Task: estimate the HSE06 hybrid DFT result for Cs<sub>2</sub>La<sub>2</sub>SSe<sub>3</sub> (space group P3m1, no. 156) (+0.75% biaxial strain in the (0001) plane).
Answer: calculated min. direct gap 3.417 eV

Task: estimate the r2SCAN meta-GGA result for Co<sub>8</sub>N (space group Fm-3m, no. 225).
Answer: net spin moment 1.51 Bohr magnetons per atom

Q: What does r2SCAN+rVV10 give for NbTaS<sub>3</sub>Se (space group P3m1, no. 156)?
A: The average volume per atom is 20.1 Å^3/atom.

Task: estimate the r2SCAN+rVV10 result for MnNi<sub>3</sub> (space group R-3m, no. 166).
Answer: density of states within about 0.4 eV of the Fermi energy 0.625 states/eV per atom, spin polarization near the Fermi level -26.57 % and maximum local spin moment 3.609 μB
As measured, MnNi3 (Pm-3m) has an ordered moment of 3.18 μB (powder, for Mn, ordered, W = 0.905, neutron diffraction).

Q: What does DFT (PBEsol) give for HfZrSnC (space group P-6m2)?
A: The bulk elastic modulus is 144 GPa.

Task: estimate the PET-OMAD-S (machine-learned potential) result for Ca<sub>3</sub>PtAl<sub>3</sub>Sn<sub>2</sub> (space group P-62m, no. 189).
Answer: ΔH<sub>f</sub> -0.69 eV/atom

Q: What does HSE06 hybrid DFT give for GePb<sub>3</sub>C<sub>3</sub>Sn (space group Pmm2, no. 25)?
A: The density of states within about 0.2 eV of the Fermi energy is 0.124 states/eV per atom.

Q: What does PBEsol0 give for Pb2Sn2SeTe3 (space group R3m) (+1% biaxial strain in the (0001) plane, other dimensions held)?
A: The calculated VBM–CBM gap is 1.10 eV.

Task: estimate the r2SCAN+rVV10 result for lead monoselenide (PbSe) (space group R-3m, no. 166) (remark: without LO-TO splitting).
Answer: maximum zone-center phonon frequency (no LO-TO splitting) 185 cm⁻¹

Task: estimate the DFT (PBEsol) result for AgAsS (space group Pnma, no. 62) (remark: without LO-TO splitting).
Answer: maximum zone-center phonon frequency (no LO-TO splitting) 380 cm⁻¹

Task: estimate the HISS result for InSnS<sub>3</sub> (space group P-31m, no. 162).
Answer: calculated VBM–CBM gap 1.33 eV

Q: What does DFT (PBEsol) give for Ga3AlN3As (space group Cm) (remark: without LO-TO splitting)?
A: The maximum zone-center phonon frequency (no LO-TO splitting) is 620 cm⁻¹.

Task: estimate the LAK result for MgCd2Se3 (space group Cmc21) (+2% biaxial strain in the (001) plane, other dimensions held).
Answer: calculated VBM–CBM gap 1.98 eV

Task: estimate the HSE06 hybrid DFT result for K2PbHfTe4 (space group P2/m).
Answer: calculated VBM–CBM gap 0.91 eV

Q: What does mBJ give for SnSi<sub>3</sub>O<sub>8</sub> (space group Pmmm, no. 47)?
A: The harmonic mean of the directional hole effective masses is 1.661 m_e.

Q: What does DFT (PBEsol) give for ZnHg<sub>3</sub>S<sub>4</sub> (space group Amm2, no. 38) (remark: without LO-TO splitting)?
A: The maximum zone-center phonon frequency (no LO-TO splitting) is 310 cm⁻¹.